DFT results

SrCa3Au6Ag2 (space group F222, no. 22) was studied in DFT-PBEsol (remark: doubtful: the cell and its end members may not have kept one structure), where its energy of mixing ΔE_mix (reference states: Sr2Au3Ag and Ca2Au3Ag, both in space group Fmmm) equals 4.582 meV/atom.
Within PET-OMat-S (machine-learned potential), Mg3PdGa2Al3 (space group P-62m, no. 189) is found to have an elastic stiffness c44 of 27.25 GPa, an isotropic Poisson ratio (VRH) of 0.359, a speed of sound (longitudinal, polycrystalline) of 4.846 km/s, a transverse wave speed c_T in a polycrystalline solid of 2.271 km/s and an elastic Debye temperature θ_D of 289.4 K.
Within DFT-r2SCAN, a neutral H interstitial defect (H_i) in WMo3 (space group Pm-3n, no. 223) (32-atom cell) is found to have an electronic density of states near the Fermi level (within about 0.4 eV) of 0.557 states/eV per atom.
Zr2Si2TeSe (space group P4mm, no. 99) was studied in PET-OMat-S (machine-learned potential), where its bulk modulus B equals 53 GPa.
Zn substituting for Ni (site 3 of 4) in CaY3Ni8 (space group Cm) (1 in 24) was studied in SevenNet-0 (machine-learned potential), where its substitutional energy equals 0.2 eV.
Within DFT-r2SCAN, Br substituting for Te (site 6 of 7) in CdHg6Te7 (space group Cm) (1 in 21) is found to have an a-axis lattice constant of 8.118 Å, a lattice parameter b of 4.687 Å, a unit-cell parameter c of 26.48 Å, an avg. dopant–NN distance (4 neighbors) of 3.116 Å and an atomic volume change ΔΩ/Ω_0 of 0.867 %.
Within BEEF-vdW, Ba2RhNi(11-20) surface (space group R3m, no. 160) (6.4 Å film) is found to have a calculated band gap E_g of 0.0 eV.
Within DFT-PBEsol, Sn substituting for In (site 2 of 2) in Y12In3Al (space group P4/mmm) (1 in 6) is found to have a substitutional energy of -0.7 eV.
The (100) surface of Hf8Sn (space group I4/mmm) (18.9 Å film) was studied in DFT-PBEsol, where its average nearest-neighbor distance equals 3.046 Å, its extent of the slab's atomic coordinates along the surface normal equals 17.11 Å and its shortest interatomic contact equals 2.962 Å.
Hf2GeN (space group P63/mmc, no. 194) was studied in DFT-PBEsol, where its bulk modulus B equals 182 GPa.
Zn5S3Se2(100) surface (space group Imm2, no. 44) (3.9 Å film) was studied in DFT-r2SCAN, where its average nearest-neighbor distance equals 2.276 Å, its extent of the slab's atomic coordinates along the surface normal equals 2.753 Å and its shortest interatomic contact equals 2.246 Å.
Within DFT-r2SCAN, Co3BSn (space group Pm-3m, no. 221) is found to have an a-axis lattice constant of 3.827 Å.
Within DFT (LDA), a nanosheet of NbSnS2Se2 (space group C2/m, no. 12) (2 layers) is found to have an E_vac − E_F of 5.8 eV.
Within DFT-HSE06, Rh4PdAl5(110) surface (space group P4/mmm, no. 123) (8.3 Å film) (remark: doubtful: it includes the strain energy of another functional's geometry) is found to have a surface energy σ of 1.9 J m-2.
Sb substituting for Hf (Sb_Hf) in HfVS4 (space group P-3m1, no. 164) (1 in 6) was studied in HSE06+D3(BJ), where its electronic density of states near the Fermi level (within about 0.4 eV) equals 0.109 states/eV per atom, its near-E_F spin polarization equals 50.64 %, its total spin magnetic moment of the cell equals 6.084 Bohr magnetons and its largest local spin magnetic moment μ_spin equals 1.179 Bohr magnetons.
Within DFT-r2SCAN, VW(001) surface (space group Imma, no. 74) (13.0 Å film) is found to have an average nearest-neighbor distance of 2.629 Å, an extent of the slab's atomic coordinates along the surface normal of 10.84 Å and a shortest interatomic contact of 2.610 Å.
Within HISS+SOC, the (100) surface of Li2BaGeO4 (space group I-42m) (5.4 Å film) is found to have a valence band maximum below the vacuum level of 7.1 eV.
TeSO4 (space group Ima2) was studied in TASK, where its absorption edge at α = 10 μm⁻¹ equals 4.464 eV, its spectral reflectance at 589 nm equals 10.90 %, its index of refraction at 589 nm equals 1.986, its 589 nm extinction coefficient equals 0.000, its index of refraction at 193 nm equals 2.011 and its 193 nm extinction coefficient equals 0.748.
SrRh2B2(010) surface (space group Fddd, no. 70) (9.3 Å film) was studied in DFT-r2SCAN, where its average nearest-neighbor distance equals 2.213 Å, its extent of the slab's atomic coordinates along the surface normal equals 7.904 Å and its shortest interatomic contact equals 1.971 Å.
Cs2NaScH6 (space group Fm-3m, no. 225) was studied in DFT-PBEsol, where its lowest ω_opt(Γ) (< 0 if imaginary) equals 69.94 cm^-1.
Cs2Na2Mg3CdSb4 (space group Cm, no. 8) was studied in SevenNet-0 (machine-learned potential), where its transverse wave speed c_T in a polycrystalline solid equals 1.496 km/s and its elastic Debye temperature θ_D equals 152.6 K.
A (101) film of AuCu8 (about 10 Å thick ({311} on the underlying cubic axes), with Pd for the outermost Cu) was studied in DFT-HSE06, where its E_vac − E_F equals 4.7 eV.
TaW5Mo (space group Fmm2, no. 42) was studied in DFT-r2SCAN, where its V/N equals 16 A^3/atom.
Within DFT-PBEsol, BZrN2Cl (space group I-4m2) is found to have a V/N of 14 A^3/atom.